DFT results

[PBEsol] Cs3PO4 (cesium phosphate) (space group Imm2, orthorhombic): volume = 22 Å³ per atom
[PBEsol, Reuss's bound at 300 K] Pr-Mg-Au-Hg compound Pr2MgAu5Hg2 (space group R-3m, rhombohedral): Reuss bulk modulus at 300 K by PBEsol = 86.2 GPa
[r²SCAN] Fe2CoGa (space group F-43m): net magnetic moment = 1.6 μB per atom [experiment: Fe2CoGa (L2_1, Fm-3m): saturation moment per atom = 1.27 μB]
[r²SCAN] TmAg2AsS4 (space group P2, monoclinic): density = 5.78 g/cm³, energy above competing phases = 54 meV/atom
[r²SCAN] Sr-Pd-Cd compound Sr2Pd2Cd (space group Immm, orthorhombic): mean absorption of a small sphere in water from 700 to 1350 nm = 8.6 μm² per μm³, mean absorption of a small sphere in water from 400 to 700 nm = 29.8 μm² per μm³
[r²SCAN] Ca4CdO5 (space group I4/m): electronic permittivity by r2SCAN = 3.85
[r²SCAN] LiYF4 (space group I41/a): electronic permittivity = 2.25
[a learned potential, Reuss's bound at 300 K, on a structure that the potential relaxed and DFT didn't] Tb-Pd-In compound TbPdIn (space group P-62m, hexagonal): Reuss bulk modulus at 300 K by a learned potential = 94.8 GPa